{"formula": "AlHI(ads) → AlH(ads) + I(ads) on NiAl(110) with mixed Al/Ni termination", "xc": "RPBE//rev-vdW-DF2", "Ea from the adsorbed reactant [eV]": 0.39}
{"formula": "the reaction Zn(C2H5)(dmap)* → Zn(dmap)* + C2H5* on Cu(111)", "case": "dmap: 1-dimethylamino-2-propoxide", "xc": "RPBE//rev-vdW-DF2", "remark": "the reactant is unbound in this method, so this means little", "Ea from the adsorbed reactant [eV]": 0.59}
{"formula": "cyclo[CH2CH2CH2CH2CH]* → cyclo[CH2CH2CH2CHCH]* + H* on W(110)", "xc": "r2SCAN+rVV10//rev-vdW-DF2", "remark": "the same calculation in rev-vdW-DF2 missed its lab check", "Ea from the adsorbed reactant [eV]": 0.22}
{"formula": "bond scission in SiBr2I2* yielding SiBrI2* + Br* on Si-terminated TiSi(210) (axes chosen so that b < c < a)", "xc": "optB88-vdW//rev-vdW-DF2", "remark": "the same calculation in rev-vdW-DF2 missed its lab check; an adsorbate has partly split; an earlier saddle may be higher; it probably has a faster way to split; the saddle is mainly another motion than the bond's breaking", "Ea from the adsorbed reactant [eV]": 0.09}
{"formula": "dissociation of an adsorbed C6 chain into 2 adsorbed CCC fragments on the Si-terminated CoSi2(111) surface", "case": "chain-C6: a chain of bare carbon atoms", "xc": "r2SCAN+rVV10//rev-vdW-DF2", "remark": "the same calculation in rev-vdW-DF2 missed its lab check; the surface itself rearranges; a much lower path may exist", "Ea from the adsorbed reactant [eV]": 2.23}
{"formula": "reaction MoCp2* → Mo(cyclo[CCHCHCHCH])(Cp)* + H* on Mo(321)", "xc": "RPBE//rev-vdW-DF2", "Ea from the adsorbed reactant [eV]": 0.53}
{"formula": "CH3C(CH3)NC(ads) → CH3C(CH2)NC(ads) + H(ads) on NiSi(111) with mixed Ni/Si termination", "xc": "rev-vdW-DF2", "remark": "this method missed its lab check", "Ea from the adsorbed reactant [eV]": 1.49}
{"formula": "CH3NC(CH3)NC(ads) → CH2NC(CH3)NC(ads) + H(ads) on CoSi(100) with mixed Co/Si termination", "xc": "r2SCAN+rVV10//rev-vdW-DF2", "remark": "the same calculation in rev-vdW-DF2 missed its lab check; the slab's lower magnetic state isn't used", "Ea from the adsorbed reactant [eV]": 0.62}
{"formula": "reaction cyclo[C(CH(CH3)2)CHCHC(CH3)(O)CHCH]* → cymene* + O* on Ru(10-11)", "case": "cymene: p-cymene", "xc": "RPBE//rev-vdW-DF2", "Ea from the adsorbed reactant [eV]": 0.43}
{"formula": "reaction NHNH* → 2 NH* on N-terminated ε-TaN(10-11)", "xc": "r2SCAN+rVV10//rev-vdW-DF2", "remark": "the same calculation in rev-vdW-DF2 missed its lab check", "Ea from the adsorbed reactant [eV]": 0.89, "energy of the activated complex relative to the reactant in the gas phase [eV]": -4.04}
{"formula": "Ti(NH3)I4(ad) → Ti(NH2)(HI)I3(ad) on TiN(100) (N/Ti-terminated)", "xc": "rev-vdW-DF2", "remark": "this method missed its lab check; further bonds break past the saddle; the top lies below the separated reactants or products", "Ea from the adsorbed reactant [eV]": 1.35}
{"formula": "reaction CH3C(CH2)C(CH3)CH3* → dmbd* + H* on Ru/Si-terminated CsCl-type RuSi(110)", "case": "dmbd: 2,3-dimethylbutadiene", "xc": "optB88-vdW//rev-vdW-DF2", "remark": "the same calculation in rev-vdW-DF2 missed its lab check", "Ea from the adsorbed reactant [eV]": 0.70}
{"formula": "decomposition of surface-bound Ru(PF3)4 to surface-bound Ru(PF3)3 and PF3 on aluminum-terminated RuAl(100)", "xc": "r2SCAN+rVV10//rev-vdW-DF2", "remark": "the same calculation in rev-vdW-DF2 missed its lab check", "Ea from the adsorbed reactant [eV]": 1.26}
{"formula": "decomposition of surface-bound CH3NHC to surface-bound CH3NC and hydrogen adatom on Ni(111)", "xc": "r2SCAN+rVV10//rev-vdW-DF2", "remark": "the same calculation in rev-vdW-DF2 missed its lab check", "Ea from the adsorbed reactant [eV]": 1.26}
{"formula": "reaction AlH(N(CH3)2)2* → Al(N(CH3)2)2* + H* on Al-terminated θ-CuAl2(001)", "xc": "r2SCAN+rVV10//rev-vdW-DF2", "remark": "the same calculation in rev-vdW-DF2 missed its lab check", "Ea from the adsorbed reactant [eV]": 1.01, "energy of the activated complex relative to the reactant in the gas phase [eV]": -1.93}
{"formula": "splitting of chemisorbed SiHBr3 into adsorbed SiBr3 and a hydrogen adatom on Si-terminated TaSi2(10-12)", "xc": "optB88-vdW//rev-vdW-DF2", "remark": "the same calculation in rev-vdW-DF2 missed its lab check; the saddle is mainly another motion than the bond's breaking", "Ea from the adsorbed reactant [eV]": 0.14, "energy of the activated complex relative to the reactant in the gas phase [eV]": -0.48}
{"formula": "decomposition SiClCH3* → SiCH3* + Cl* over Ni-terminated δ-Ni2Si(100), indexed with b < a < c", "xc": "r2SCAN+rVV10//rev-vdW-DF2", "remark": "the same calculation in rev-vdW-DF2 missed its lab check", "Ea from the adsorbed reactant [eV]": 0.09}
{"formula": "CH2NCH(ads) → CHNCH(ads) + H(ads) on CoAl(110) with mixed Al/Co termination", "xc": "r2SCAN+rVV10//rev-vdW-DF2", "remark": "the same calculation in rev-vdW-DF2 missed its lab check; the slab's lower magnetic state isn't used", "Ea from the adsorbed reactant [eV]": 0.91}
{"formula": "decomposition of surface-bound RhH(PF3)3 to surface-bound Rh(PF3)3 and hydrogen adatom on Rh(111)", "xc": "optB88-vdW//rev-vdW-DF2", "remark": "the same calculation in rev-vdW-DF2 missed its lab check", "Ea from the adsorbed reactant [eV]": 0.00}
{"formula": "reaction Ir(EtCp)(cod)* → Ir(cyclo[C(CHCH3)CHCHCHCH])(cod)* + H* on Ir(111) precovered with 5.0 O per nm²", "case": "1.61 nm² cell, cod: 1,5-cyclooctadiene", "xc": "optB88-vdW//rev-vdW-DF2", "remark": "the same calculation in rev-vdW-DF2 missed its lab check on clean surfaces' barriers", "Ea from the adsorbed reactant [eV]": 1.03, "ΔETS relative to the clean surface (gas-phase reference for both) [eV]": 0.14}
{"formula": "the reaction Ti(cyclo[CCHCHCHCHCH])* → Ti* + cyclo[CCHCHCHCHCH]* on Si-terminated C49-TiSi2(021) (axes a < c < b)", "xc": "rev-vdW-DF2", "remark": "this method missed its lab check", "Ea from the adsorbed reactant [eV]": 2.04}
{"formula": "surface reaction cyclo[CCHCH2CHCHCHCHCH](ads) → cyclo[CCCH2CHCHCHCHCH](ads) + H(ads) on IrSi(011) (Si termination, b < a < c setting)", "xc": "r2SCAN+rVV10//rev-vdW-DF2", "remark": "the same calculation in rev-vdW-DF2 missed its lab check", "Ea from the adsorbed reactant [eV]": 1.12}
{"formula": "the reaction Hf(NH2)Cl3* → Hf(HCl)(NH)Cl2* on Hf/N-terminated HfN(100)", "xc": "r2SCAN+rVV10//rev-vdW-DF2", "remark": "the same calculation in rev-vdW-DF2 missed its lab check; the program warned about an electronic state", "Ea from the adsorbed reactant [eV]": 3.20}
{"formula": "elementary step CH3CH2CH* → CH3CH2C* + H* on Si-terminated MoSi2(10-11) (hexagonal phase)", "xc": "optB88-vdW//rev-vdW-DF2", "remark": "the same calculation in rev-vdW-DF2 missed its lab check", "Ea from the adsorbed reactant [eV]": 0.82}
{"formula": "surface reaction CNH2_ads → NH2_ads + C_ads on Si-terminated WSi2(112) in the tetragonal phase", "xc": "RPBE//rev-vdW-DF2", "remark": "the surface itself rearranges", "Ea from the adsorbed reactant [eV]": 1.00}
{"formula": "splitting of chemisorbed AlClF into adsorbed AlCl and a fluorine adatom on Al-terminated Al3Ta(110)", "xc": "RPBE//rev-vdW-DF2", "Ea from the adsorbed reactant [eV]": 0.65}
{"formula": "decomposition of Nb(N(CH3)2)4* to Nb(N(CH3)2)3* and N(CH3)2* on the silicon-terminated (10-12) surface of NbSi2", "xc": "optB88-vdW//rev-vdW-DF2", "remark": "the same calculation in rev-vdW-DF2 missed its lab check", "Ea from the adsorbed reactant [eV]": 0.32}
{"formula": "reaction Sc(MeCp)2* → Sc(MeCp)* + (MeCp)* on Al/Sc-terminated Al3Sc(111)", "xc": "r2SCAN+rVV10//rev-vdW-DF2", "remark": "the same calculation in rev-vdW-DF2 missed its lab check; DFT didn't follow the whole path", "Ea from the adsorbed reactant [eV]": 0.64}
{"formula": "cyclo[CH(CH2CH3)CH2CH2CH2CH2]* → cyclo[C(CH2CH3)CH2CH2CH2CH2]* + H* on Co(0001)", "xc": "optB88-vdW//rev-vdW-DF2", "remark": "the same calculation in rev-vdW-DF2 missed its lab check", "Ea from the adsorbed reactant [eV]": 1.23, "energy of the activated complex relative to the reactant in the gas phase [eV]": 0.38}
{"formula": "the reaction MoO2(NH2)Cl* → MoO2Cl* + NH2* on Mo/N-terminated β-Mo2N(001)", "xc": "r2SCAN+rVV10//rev-vdW-DF2", "remark": "the same calculation in rev-vdW-DF2 missed its lab check", "Ea from the adsorbed reactant [eV]": 0.95}
{"formula": "splitting of chemisorbed PF2 into adsorbed PF and a fluorine adatom on Si-terminated NiSi2(111)", "xc": "rev-vdW-DF2", "remark": "this method missed its lab check", "Ea from the adsorbed reactant [eV]": 0.68}
{"formula": "COH(ads) → CO(ads) + H(ads) on RhAl(110) with mixed Al/Rh termination", "xc": "rev-vdW-DF2", "remark": "this method missed its lab check", "Ea from the adsorbed reactant [eV]": 0.82}